Calculated properties

At the r²SCAN+rVV10 level, CpH adsorbed on α-cristobalite SiO2(101) with 4.9 single silanols per nm² (coverage 0.61 per nm², intact) shows a surface deformation energy of 0.06 eV, an adsorbate contribution to the deformation energy of 0.00 eV, a ΔE_int of the deformed adsorbate and slab of -0.61 eV and a nonlocal dispersion contribution to the adsorption energy of -0.23 eV.